Simulation summary

r2SCAN+rVV10//rev-vdW-DF2 run on SiF adsorbed on Rh(100), 1.16 nm² surface supercell finished: mean energy of formation per adspecies at a surface density of 13.8 nm⁻², relative to HF(g), SiH4(g) and H2(g) = -3.39 eV
rev-vdW-DF2 run on layer of atomically adsorbed N on θ-CuAl2(101) terminated by both Al and Cu, 1.41 nm² surface supercell (remark: not checked against measurements; the surface itself rearranges; may be far too high, as forms that rebuild the surface were set aside) finished: mean energy of formation per adsorbate from N2(g) at 10.7 per nm² = -1.04 eV, mean energy of formation per adsorbate from N2(g) at 11.4 per nm² = -1.00 eV, mean energy of formation per adsorbate from N2(g) at 12.1 per nm² = -0.99 eV